fluorinated w-ZnO(10-10), 11.9 F nm⁻², surface Zn atom (bonded to 2 O and 2 F, and to F of the adsorbate; 2.7 Å below the adsorbate-free surface's top heavy atom) beside reacted XeF2 (split into FXe (on O) and F (on Zn)), surface coverage 0.75 nm⁻² by r2SCAN+rVV10 (remark: the surface is metastable, as it has a lower form; other products may be lower) → shortest Zn–O bond length 1.95 Å, longest Zn-O bond distance 1.96 Å, shortest Zn–F bond length 2.00 Å, longest Zn-F bond distance 2.12 Å, zinc–fluorine bond distance to the adsorbate 2.08 Å